DFT results

1. Au2La in P6/mmm, #191, (0001) slab, terminated by half a plane of Au over La: r2SCAN surface formation energy 0.91 J/m^2